[r2SCAN meta-GGA] monoclinic AlNi₂Sc₂ (C2/c, #15): volume = 16.0 Å^3/atom
[r2SCAN meta-GGA] tetragonal BaYZn₂ (P4/mmm, #123): volume = 27.4 Å^3/atom
[r2SCAN meta-GGA] La5NS4 (R-3m): volume = 24.0 Å^3/atom
[r2SCAN+rVV10] triclinic C₁₆H₁₅N₅O (P-1, #2): volume = 9.1 Å^3/atom